YLaIrZn (F4̄3m) by PBEsol+SOC -> density of states within about 0.2 eV of the Fermi level 0.547 states/eV per atom, mean Fermi velocity 5.207 10⁵ m/s
Au₂Pt (Immm) by MS1 -> density of states within about 0.2 eV of the Fermi level 0.415 states/eV per atom, mean Fermi velocity 7.786 10⁵ m/s, Drude plasma energy (mean over directions) 6.862 eV, resistivity times mean free path, ρλ (mean over directions) 9.340 10⁻¹⁶ Ω m²
Ta₂Co (I4/mcm), biaxial ε∥ = -2%, (110) plane by optB88-vdW (remark: doubtful: the average over energy may be far from the value at the Fermi level itself, and can even change the other way) -> density of states within about 0.2 eV of the Fermi level 0.824 states/eV per atom
Pt₂CuZn₅ (I4/mmm) by SG4 -> density of states within about 0.2 eV of the Fermi level 0.314 states/eV per atom
SrNi₂Si₂N (I4/mmm), [100] axis strained uniaxially by +1% by DFT-PBEsol -> density of states within about 0.2 eV of the Fermi level 0.331 states/eV per atom, energy relative to the unstrained cell 0.467 meV/atom, uniaxial stress, positive in tension 1.128 GPa
BaLa2Hg3 (P4/mmm) by DFT (LDA) -> density of states within about 0.2 eV of the Fermi level 1.038 states/eV per atom
HfW₂C₃ (P3̄m1), cell parameters taken from HfNb₂C₃ by DFT-r2SCAN -> density of states within about 0.2 eV of the Fermi level 0.470 states/eV per atom, Drude plasma energy (mean over directions) 5.373 eV, Drude plasma energy (in the basal plane) 5.424 eV, Drude plasma energy (along c) 5.271 eV, resistivity times mean free path, ρλ (mean over directions) 9.463 10⁻¹⁶ Ω m², resistivity times mean free path, ρλ (in the basal plane) 9.184 10⁻¹⁶ Ω m²
D022 vanadium trialuminide (I4/mmm), [100] axis strained uniaxially by -1.6% by DFT-r2SCAN -> density of states within about 0.2 eV of the Fermi level 0.212 states/eV per atom, mean Fermi velocity 2.082 10⁵ m/s, energy relative to the unstrained cell 2.365 meV/atom, uniaxial stress, positive in tension -3.247 GPa
CrB-type niobium monoboride by DFT-PBEsol -> density of states within about 0.2 eV of the Fermi level 0.244 states/eV per atom, mean Fermi velocity 5.733 10⁵ m/s
HfNbCr4 (F-43m) by DFT-HSE06 -> density of states within about 0.2 eV of the Fermi level 0.393 states/eV per atom
PdCu₆Zn (P4/mmm) by DFT-HSE06 -> density of states within about 0.2 eV of the Fermi level 0.228 states/eV per atom
TiRh₂ (Cmmm), +1% biaxial strain in (001), no Poisson relaxation by r2SCAN+SOC -> density of states within about 0.2 eV of the Fermi level 0.668 states/eV per atom, energy relative to the unstrained cell 4.499 meV/atom, mean in-plane stress, positive in tension 4.898 GPa
VIr3 (Pm-3m), at 6 GPa by BEEF-vdW -> density of states within about 0.2 eV of the Fermi level 0.564 states/eV per atom, mean Fermi velocity 4.666 10⁵ m/s
MgY₂S₃ (P3̄m1) by TM -> density of states within about 0.2 eV of the Fermi level 0.277 states/eV per atom
Ca2MgPd2 (Immm), +2.4% biaxial strain in the (001) plane by DFT-HSE06 -> density of states within about 0.2 eV of the Fermi level 0.360 states/eV per atom, energy relative to the unstrained cell 8.338 meV/atom, mean in-plane stress, positive in tension 2.445 GPa
MnCd₃O₄ (Pmmm) by DFT-PBEsol (remark: not the ground state) -> density of states within about 0.2 eV of the Fermi level 0.166 states/eV per atom, spin polarisation near the Fermi level 82.11 %, largest spin moment on one atom 4.186 μB
LiRh₂Ga (Fm3̄m), cell parameters taken from LiRh₂Al by PBEsol+SOC -> density of states within about 0.2 eV of the Fermi level 0.763 states/eV per atom, mean Fermi velocity 4.960 10⁵ m/s
CaAg₂GaGe (I4mm), cell parameters taken from SrAg₂GaGe by r2SCAN+SOC -> density of states within about 0.2 eV of the Fermi level 0.381 states/eV per atom
CuNb₅ (Cmmm) by DFT-r2SCAN -> density of states within about 0.2 eV of the Fermi level 0.793 states/eV per atom, shear modulus (Hill average) 44.29 GPa, Young's modulus (Hill average) 122.5 GPa, Poisson's ratio (Hill average) 0.383, longitudinal speed of sound in a polycrystal 5.228 km/s, transverse speed of sound in a polycrystal 2.280 km/s
RuNiGaAl (Pmmm) by BEEF-vdW -> density of states within about 0.2 eV of the Fermi level 0.333 states/eV per atom, mean Fermi velocity 5.007 10⁵ m/s, Drude plasma energy (mean over directions) 4.696 eV, resistivity times mean free path, ρλ (mean over directions) 15.24 10⁻¹⁶ Ω m²
TiV₄W (F4̄3m), +2% biaxial strain in (001), no Poisson relaxation by DFT-HSE06 (remark: doubtful: the cells may differ in a second way, such as a distortion that only some of them made, so their differences needn't come from the stated change) -> density of states within about 0.2 eV of the Fermi level 0.691 states/eV per atom, energy relative to the unstrained cell 6.763 meV/atom, mean in-plane stress, positive in tension 6.560 GPa
Re₂GaC (R3m) by DFT-r2SCAN -> density of states within about 0.2 eV of the Fermi level 0.737 states/eV per atom, mean Fermi velocity 3.663 10⁵ m/s
CaMgAgY (F-43m), +3.6% uniaxial strain along [110] by DFT-PBEsol -> density of states within about 0.2 eV of the Fermi level 0.750 states/eV per atom, mean Fermi velocity 3.981 10⁵ m/s, energy relative to the unstrained cell 5.902 meV/atom, uniaxial stress, positive in tension 2.091 GPa
Ti₂NbN₃ (Immm) by rev-vdW-DF2 -> density of states within about 0.2 eV of the Fermi level 0.420 states/eV per atom